Simulation summary

compound & space group & case & method & result \\
\hline
Ni2TeCS2 & P21 & +0.5% biaxial strain in the (001) plane & PET-OMat-S (machine-learned potential) & volume 15.8 Å³ per atom \\
rutile (TiO$_2$) & - & (001) biaxial strain, ε = -0.5% & PET-OMat-S (machine-learned potential) & strain-induced change in total energy 0.559 meV per atom; average in-plane normal stress (+ tensile, − compressive) -1.680 GPa \\